Calculated properties

DFT-HSE06 run on low quartz (silicon dioxide), (Mg_Si–F_i) defect complex, most stable geometry for each charge state (remark: the supercell may bias an open shell's anisotropy; not checked against measurements) finished: algebraically smallest eigenvalue of Pij, the elastic dipole tensor, in the -2 charge state with EF at the valence-band edge (positive if the crystal expands) = 0.8 eV, middle principal elastic dipole moment at charge -2, Fermi level at VBM (sign convention: positive expands the crystal) = 5.3 eV, elastic dipole tensor, max. principal value (q = -2, EF at VBM, > 0 for expansion) = 7.7 eV
DFT-HSE06 run on wurtzite gallium(III) nitride [P6_3mc, #186], (Mn_Ga–P_N) defect complex, most stable geometry for each charge state (remark: not checked against measurements) finished: algebraically smallest eigenvalue of Pij, the elastic dipole tensor, in the +1 charge state with EF at the valence-band edge (positive if the crystal expands) = 9.7 eV, middle principal elastic dipole moment at charge +1, Fermi level at VBM (sign convention: positive expands the crystal) = 15.4 eV, elastic dipole tensor, max. principal value (q = +1, EF at VBM, > 0 for expansion) = 22.3 eV
DFT-HSE06 run on sinoite (disilicon dinitride oxide), point defect As_i, in the energetically most favorable arrangement on its migration route (remark: a rival form or path lies close; not checked against measurements) finished: algebraically smallest eigenvalue of Pij, the elastic dipole tensor, in the +1 charge state with EF at the valence-band edge (positive if the crystal expands) = -0.3 eV, middle principal elastic dipole moment at charge +1, Fermi level at VBM (sign convention: positive expands the crystal) = 4.9 eV, elastic dipole tensor, max. principal value (q = +1, EF at VBM, > 0 for expansion) = 11.3 eV
DFT-r2SCAN run on bixbyite indium(III) oxide [Ia-3, #206], (Mg_In–N_O) defect complex, most stable geometry for each charge state (remark: the supercell may bias an open shell's anisotropy; not checked against measurements) finished: algebraically smallest eigenvalue of Pij, the elastic dipole tensor, in the +1 charge state with EF at the valence-band edge (positive if the crystal expands) = -4.6 eV, middle principal elastic dipole moment at charge +1, Fermi level at VBM (sign convention: positive expands the crystal) = 1.0 eV, elastic dipole tensor, max. principal value (q = +1, EF at VBM, > 0 for expansion) = 2.5 eV
DD-r2SCAN run on wurtzite AlN [P63mc], Ge on Al's site next to Li on Al's site, in its lowest form at each charge (remark: not checked against measurements) finished: algebraically smallest eigenvalue of Pij, the elastic dipole tensor, in the -1 charge state with EF at the valence-band edge (positive if the crystal expands) = -2.4 eV, middle principal elastic dipole moment at charge -1, Fermi level at VBM (sign convention: positive expands the crystal) = 8.4 eV, elastic dipole tensor, max. principal value (q = -1, EF at VBM, > 0 for expansion) = 8.7 eV
DFT-HSE06 run on diamond-cubic germanium, (N_Ge–Si_Ge) defect complex, most stable geometry for each charge state finished: algebraically smallest eigenvalue of Pij, the elastic dipole tensor, in the -1 charge state with EF at the valence-band edge (positive if the crystal expands) = -18.2 eV, middle principal elastic dipole moment at charge -1, Fermi level at VBM (sign convention: positive expands the crystal) = -17.6 eV, elastic dipole tensor, max. principal value (q = -1, EF at VBM, > 0 for expansion) = 2.4 eV
DFT-HSE06 run on ZB gallium(III) arsenide, (Si_As–V_Ga) defect complex, most stable geometry for each charge state finished: algebraically smallest eigenvalue of Pij, the elastic dipole tensor, in the -2 charge state with EF at the valence-band edge (positive if the crystal expands) = -13.1 eV, middle principal elastic dipole moment at charge -2, Fermi level at VBM (sign convention: positive expands the crystal) = -2.6 eV, elastic dipole tensor, max. principal value (q = -2, EF at VBM, > 0 for expansion) = -2.6 eV
DFT-HSE06 run on C-type yttria, (Al_Y–Hf_Y) defect complex, most stable geometry for each charge state (remark: not checked against measurements) finished: algebraically smallest eigenvalue of Pij, the elastic dipole tensor, in the +1 charge state with EF at the valence-band edge (positive if the crystal expands) = -24.7 eV, middle principal elastic dipole moment at charge +1, Fermi level at VBM (sign convention: positive expands the crystal) = -12.1 eV, elastic dipole tensor, max. principal value (q = +1, EF at VBM, > 0 for expansion) = -7.9 eV
DFT-r2SCAN run on wurtzite zinc(II) oxide [P6_3mc, #186], (Ag_Zn–Si_Zn) defect complex, most stable geometry for each charge state (remark: not checked against measurements) finished: algebraically smallest eigenvalue of Pij, the elastic dipole tensor, in the +1 charge state with EF at the valence-band edge (positive if the crystal expands) = 4.3 eV, middle principal elastic dipole moment at charge +1, Fermi level at VBM (sign convention: positive expands the crystal) = 4.7 eV, elastic dipole tensor, max. principal value (q = +1, EF at VBM, > 0 for expansion) = 7.3 eV
DFT-r2SCAN run on rutile GeO2 [P42/mnm], Hg on Ge's site, in its lowest form at each charge (remark: not checked against measurements) finished: algebraically smallest eigenvalue of Pij, the elastic dipole tensor, in the -2 charge state with EF at the valence-band edge (positive if the crystal expands) = 20.3 eV, middle principal elastic dipole moment at charge -2, Fermi level at VBM (sign convention: positive expands the crystal) = 35.7 eV, elastic dipole tensor, max. principal value (q = -2, EF at VBM, > 0 for expansion) = 37.2 eV
DFT-r2SCAN run on monoclinic HfO2 [P21/c], Y on Hf's site next to interstitial H, in its lowest form at each charge (remark: not checked against measurements) finished: lowest eigenvalue of the elastic dipole tensor in charge state 0 (positive for lattice expansion) = 5.5 eV, intermediate eigenvalue of the elastic dipole tensor in charge state 0 (positive for lattice expansion) = 9.7 eV, P1 in the 0 charge state (elastic dipole principal values ordered P1 ≥ P2 ≥ P3, positive for dilatation of the crystal) = 15.1 eV
DD-r2SCAN run on hafnon (hafnium orthosilicate), (N_O–N_O) defect complex, most stable geometry for each charge state (remark: not checked against measurements) finished: lowest eigenvalue of the elastic dipole tensor in charge state 0 (positive for lattice expansion) = -5.5 eV, intermediate eigenvalue of the elastic dipole tensor in charge state 0 (positive for lattice expansion) = 5.0 eV, P1 in the 0 charge state (elastic dipole principal values ordered P1 ≥ P2 ≥ P3, positive for dilatation of the crystal) = 10.3 eV
DFT-HSE06 run on zincblende boron nitride, point defect Pd_i, in the energetically most favorable arrangement on its migration route (remark: not checked against measurements) finished: lowest eigenvalue of the elastic dipole tensor in charge state 0 (positive for lattice expansion) = 41.0 eV, intermediate eigenvalue of the elastic dipole tensor in charge state 0 (positive for lattice expansion) = 45.7 eV, P1 in the 0 charge state (elastic dipole principal values ordered P1 ≥ P2 ≥ P3, positive for dilatation of the crystal) = 80.0 eV
DFT-r2SCAN run on α-Al2O3 [R-3c], Os on Al's site, in its lowest form at each charge (remark: the supercell may bias an open shell's anisotropy; not checked against measurements) finished: lowest eigenvalue of the elastic dipole tensor in charge state 0 (positive for lattice expansion) = 11.7 eV, intermediate eigenvalue of the elastic dipole tensor in charge state 0 (positive for lattice expansion) = 12.7 eV, P1 in the 0 charge state (elastic dipole principal values ordered P1 ≥ P2 ≥ P3, positive for dilatation of the crystal) = 12.7 eV
DD-r2SCAN run on zincblende gallium antimonide, substitutional vanadium on the Ga site, most stable geometry for each charge state (remark: not checked against measurements) finished: algebraically smallest eigenvalue of Pij, the elastic dipole tensor, in the -1 charge state with EF at the valence-band edge (positive if the crystal expands) = 0.2 eV, middle principal elastic dipole moment at charge -1, Fermi level at VBM (sign convention: positive expands the crystal) = 0.2 eV, elastic dipole tensor, max. principal value (q = -1, EF at VBM, > 0 for expansion) = 4.4 eV
DD-r2SCAN run on monoclinic zirconium dioxide, (C_O–La_Zr) defect complex, most stable geometry for each charge state (remark: the supercell may bias an open shell's anisotropy; not checked against measurements) finished: lowest eigenvalue of the elastic dipole tensor in charge state 0 (positive for lattice expansion) = 16.3 eV, intermediate eigenvalue of the elastic dipole tensor in charge state 0 (positive for lattice expansion) = 23.7 eV, P1 in the 0 charge state (elastic dipole principal values ordered P1 ≥ P2 ≥ P3, positive for dilatation of the crystal) = 31.7 eV
DD-r2SCAN run on B1 magnesia, (Al_Mg–F_O) defect complex, most stable geometry for each charge state (remark: the pair may not be bound; not checked against measurements) finished: algebraically smallest eigenvalue of Pij, the elastic dipole tensor, in the +2 charge state with EF at the valence-band edge (positive if the crystal expands) = 0.1 eV, middle principal elastic dipole moment at charge +2, Fermi level at VBM (sign convention: positive expands the crystal) = 0.1 eV, elastic dipole tensor, max. principal value (q = +2, EF at VBM, > 0 for expansion) = 2.2 eV
DFT-PBEsol run on cubic scandia [Ia-3, #206], point defect Ar_i, in the energetically most favorable arrangement on its migration route (remark: not checked against measurements) finished: lowest eigenvalue of the elastic dipole tensor in charge state 0 (positive for lattice expansion) = 10.1 eV, intermediate eigenvalue of the elastic dipole tensor in charge state 0 (positive for lattice expansion) = 27.2 eV, P1 in the 0 charge state (elastic dipole principal values ordered P1 ≥ P2 ≥ P3, positive for dilatation of the crystal) = 27.2 eV
DFT-HSE06 run on A-lanthana, (Zr_La–V_O) defect complex, most stable geometry for each charge state (remark: not checked against measurements) finished: algebraically smallest eigenvalue of Pij, the elastic dipole tensor, in the +3 charge state with EF at the valence-band edge (positive if the crystal expands) = -6.5 eV, middle principal elastic dipole moment at charge +3, Fermi level at VBM (sign convention: positive expands the crystal) = -6.3 eV, elastic dipole tensor, max. principal value (q = +3, EF at VBM, > 0 for expansion) = 1.8 eV
DFT-r2SCAN run on B3 aluminum arsenide, (O_As–V_Al) defect complex, most stable geometry for each charge state (remark: the spin is unsure; not checked against measurements) finished: lowest eigenvalue of the elastic dipole tensor in charge state 0 (positive for lattice expansion) = -20.0 eV, intermediate eigenvalue of the elastic dipole tensor in charge state 0 (positive for lattice expansion) = -20.0 eV, P1 in the 0 charge state (elastic dipole principal values ordered P1 ≥ P2 ≥ P3, positive for dilatation of the crystal) = -3.2 eV
DFT-r2SCAN run on rutile stannic oxide [P4_2/mnm, #136], point defect Pt_Sn, most stable geometry for each charge state (remark: the supercell may bias an open shell's anisotropy; not checked against measurements) finished: algebraically smallest eigenvalue of Pij, the elastic dipole tensor, in the +1 charge state with EF at the valence-band edge (positive if the crystal expands) = -7.8 eV, middle principal elastic dipole moment at charge +1, Fermi level at VBM (sign convention: positive expands the crystal) = -4.4 eV, elastic dipole tensor, max. principal value (q = +1, EF at VBM, > 0 for expansion) = -3.1 eV
DFT-r2SCAN run on HfZrO4 [Pc], Y on Hf's site next to interstitial H, an ordered alloy, in its lowest form at each charge (remark: the supercell may bias an open shell's anisotropy; not checked against measurements) finished: algebraically smallest eigenvalue of Pij, the elastic dipole tensor, in the +1 charge state with EF at the valence-band edge (positive if the crystal expands) = 8.2 eV, middle principal elastic dipole moment at charge +1, Fermi level at VBM (sign convention: positive expands the crystal) = 13.9 eV, elastic dipole tensor, max. principal value (q = +1, EF at VBM, > 0 for expansion) = 14.7 eV
DD-r2SCAN run on 4H-silicon carbide, (B_Si–Be_Si) defect complex, most stable geometry for each charge state (remark: not checked against measurements) finished: lowest eigenvalue of the elastic dipole tensor in charge state 0 (positive for lattice expansion) = -14.9 eV, intermediate eigenvalue of the elastic dipole tensor in charge state 0 (positive for lattice expansion) = -7.4 eV, P1 in the 0 charge state (elastic dipole principal values ordered P1 ≥ P2 ≥ P3, positive for dilatation of the crystal) = -2.1 eV
DD-r2SCAN run on zinc-blende ZnSe [F-43m], As on Se's site, in its lowest form at each charge (remark: the spin is unsure; not checked against measurements) finished: algebraically smallest eigenvalue of Pij, the elastic dipole tensor, in the +1 charge state with EF at the valence-band edge (positive if the crystal expands) = 2.3 eV, middle principal elastic dipole moment at charge +1, Fermi level at VBM (sign convention: positive expands the crystal) = 9.3 eV, elastic dipole tensor, max. principal value (q = +1, EF at VBM, > 0 for expansion) = 11.4 eV
DFT-HSE06 run on CuAu-I ordered In0.5Ga0.5As [P-4m2, #115], point defect Cr_Ga, ordered alloy, ground-state structure in each charge state (remark: not checked against measurements) finished: lowest eigenvalue of the elastic dipole tensor in charge state 0 (positive for lattice expansion) = -2.3 eV, intermediate eigenvalue of the elastic dipole tensor in charge state 0 (positive for lattice expansion) = -1.8 eV, P1 in the 0 charge state (elastic dipole principal values ordered P1 ≥ P2 ≥ P3, positive for dilatation of the crystal) = 4.4 eV
DFT-HSE06 run on beta-silicon nitride, (Al_Si–O_N) defect complex, most stable geometry for each charge state (remark: not checked against measurements) finished: lowest eigenvalue of the elastic dipole tensor in charge state 0 (positive for lattice expansion) = 1.8 eV, intermediate eigenvalue of the elastic dipole tensor in charge state 0 (positive for lattice expansion) = 4.7 eV, P1 in the 0 charge state (elastic dipole principal values ordered P1 ≥ P2 ≥ P3, positive for dilatation of the crystal) = 6.5 eV
DFT-PBEsol run on diamond (carbon), (Bi_C–V_C) defect complex, in the energetically most favorable arrangement on its migration route (remark: depends on the cell's size; the same calculation in r2SCAN missed its lab check) finished: algebraically smallest eigenvalue of Pij, the elastic dipole tensor, in the -1 charge state with EF at the valence-band edge (positive if the crystal expands) = 7.7 eV, middle principal elastic dipole moment at charge -1, Fermi level at VBM (sign convention: positive expands the crystal) = 54.2 eV, elastic dipole tensor, max. principal value (q = -1, EF at VBM, > 0 for expansion) = 54.2 eV
DFT-HSE06 run on diamond cubic Si [Fd-3m], As on Si's site next to Se on Si's site, in its lowest form at each charge finished: lowest eigenvalue of the elastic dipole tensor in charge state 0 (positive for lattice expansion) = 1.4 eV, intermediate eigenvalue of the elastic dipole tensor in charge state 0 (positive for lattice expansion) = 1.4 eV, P1 in the 0 charge state (elastic dipole principal values ordered P1 ≥ P2 ≥ P3, positive for dilatation of the crystal) = 10.7 eV
DFT-HSE06 run on ZrSiO4 (zirconium orthosilicate) [I4_1/amd, #141], (N_O–N_O) defect complex, most stable geometry for each charge state (remark: the pair may not be bound; not checked against measurements) finished: algebraically smallest eigenvalue of Pij, the elastic dipole tensor, in the -2 charge state with EF at the valence-band edge (positive if the crystal expands) = 9.0 eV, middle principal elastic dipole moment at charge -2, Fermi level at VBM (sign convention: positive expands the crystal) = 9.8 eV, elastic dipole tensor, max. principal value (q = -2, EF at VBM, > 0 for expansion) = 15.6 eV
DD-r2SCAN run on zinc-blende InP [F-43m], C on P's site next to O on P's site, in its lowest form at each charge finished: lowest eigenvalue of the elastic dipole tensor in charge state 0 (positive for lattice expansion) = -17.9 eV, intermediate eigenvalue of the elastic dipole tensor in charge state 0 (positive for lattice expansion) = -17.5 eV, P1 in the 0 charge state (elastic dipole principal values ordered P1 ≥ P2 ≥ P3, positive for dilatation of the crystal) = -9.3 eV
DFT-r2SCAN run on c-boron arsenide, (As_B–Si_B) defect complex, most stable geometry for each charge state (remark: the pair may not be bound; not checked against measurements) finished: algebraically smallest eigenvalue of Pij, the elastic dipole tensor, in the +1 charge state with EF at the valence-band edge (positive if the crystal expands) = 23.8 eV, middle principal elastic dipole moment at charge +1, Fermi level at VBM (sign convention: positive expands the crystal) = 28.8 eV, elastic dipole tensor, max. principal value (q = +1, EF at VBM, > 0 for expansion) = 33.7 eV